DFT results

orthorhombic Hg₃SSeTe (#44); PET-OMAD-S (machine-learned potential) (remark: without LO-TO splitting); highest Γ-point phonon frequency: 218 1/cm
InGaAlSb3 (Cm); SCAN (remark: doubtful: the gap is so narrow that the bands may be inverted); hole effective mass mh* harmonically averaged over directions: 0.053 m₀
WGeSi (Cmcm), +2% biaxial strain in the (010) plane, other dimensions held; GGA-PBEsol; strain energy Es: 17.66 meV atom⁻¹; average of the two in-plane principal stresses (tension taken as positive): 9.577 GPa
Ga3AlAs4 (R3m), +3% uniaxial strain along [1-100]; GGA-PBEsol; me*: 0.03 m₀
Ba2HfZrO6 (Fm-3m), -2% biaxial strain in the (001) plane; SevenNet-l3i5 (machine-learned potential); strain energy Es: 13.47 meV atom⁻¹; average of the two in-plane principal stresses (tension taken as positive): -7.442 GPa
tetragonal ordered Mg₀.₅Zn₀.₅Te (#115); GGA-PBEsol (remark: without LO-TO splitting); highest Γ-point phonon frequency: 274 1/cm
LiAg3O2 (Ibam); GGA-PBE; calculated band gap: 0.76 eV
tetragonal BaCdAsF (#129); SevenNet-l3i5+D3(BJ) (machine-learned potential); heat of formation: -1.91 eV atom⁻¹
Ag2TaSbO6 (R-3), +5.4% shear strain between [1-100] and [0001]; LAK (remark: doubtful); me*: 0.45 m₀
SnSi5C6 (P3m1), +1.5% uniaxial strain along [0001]; GGA-PBEsol; lattice constant a: 3.155 Å; unit-cell parameter c: 15.81 Å; crystallographic density Dx: 4.036 g/cc; mean nearest-neighbour (NN) spacing: 1.914 Å; shortest Si–X distance (X in the first shell): 1.859 Å; distance from Si to its farthest first-shell neighbor: 1.930 Å
SbGaNP (Pm), +0.75% uniaxial strain along [001]; PBE+D3(BJ); density of states within about 0.2 eV of the Fermi energy: 0.109 states/eV per atom
monoclinic In₄AlP₂As₃ (#5); PET-MAD-S 1.6 (machine-learned potential); atomic volume: 26.1 A^3/atom
orthorhombic ordered CoGe₀.₅Si₀.₅ (#31); GGA-PBEsol; density of states within about 0.2 eV of the Fermi energy: 0.568 states/eV per atom; electron spin polarization in an energy window around EF: -23.50 %; largest atomic spin magnetic moment: 0.307 μB
CHfSiO6 (P1); GGA-PBEsol; me*: 1.96 m₀
TaMoN (P3m1); DFT-LDA; density of states within about 0.2 eV of the Fermi energy: 0.640 states/eV per atom; mean magnitude of the group velocity on the Fermi surface: 5.424 10⁵ m/s
cubic ReNi₂Si (#225); optB86b-vdW; atomic volume: 12.0 A^3/atom
orthorhombic TaNbO₅ (#26), biaxially strained by -1.5% in the (010) plane; SevenNet-0 (machine-learned potential); strain energy Es: 1.419 meV atom⁻¹; average of the two in-plane principal stresses (tension taken as positive): -0.842 GPa
rhombohedral Rb₂Co₃MnF₁₂ (#166); PBE+U; largest atomic spin magnetic moment: 3.330 μB
rhombohedral GeS (#160), -4.5% biaxial (0001) strain at constant perpendicular cell length; MACE-MPA-0 (machine-learned potential); lowest zone-center optical phonon frequency (negative if imaginary): 170.7 1/cm
hcp Pd (P63/mmc); PET-OMAD-S (machine-learned potential); shear modulus (VRH average): 34.23 GPa; Young's modulus E in the Hill approximation: 97.04 GPa; elastic stiffness constant C11: 254.2 GPa; elastic stiffness constant C12: 202.7 GPa; elastic stiffness constant C13: 141.1 GPa; elastic stiffness constant C33: 285.2 GPa [expt.: Pd (Fm-3m): shear modulus = 44.1 GPa (polycrystal, 293 K), Young's modulus = 121 GPa (isotropic mean value)]
rhombohedral Li₈WO₆ (#148), +3% biaxial (0001) strain at constant perpendicular cell length; GGA-PBEsol (remark: doubtful); density of states within about 0.4 eV of the Fermi energy: 0.460 states/eV per atom
hexagonal CoNi₃ (#194); GGA-PBEsol; atomic volume: 10.4 A^3/atom
trigonal NbWMo (#156); GGA-PBE (remark: doubtful: the average over energy may be far from the value at the Fermi level itself, and can even change the other way); density of states within about 0.2 eV of the Fermi energy: 0.491 states/eV per atom
FeB-type TiSi (Pnma), +1.6% uniaxial strain along [010]; AM05; density of states within about 0.2 eV of the Fermi energy: 0.291 states/eV per atom; strain energy Es: 2.435 meV atom⁻¹; uniaxial stress (tension positive): 3.453 GPa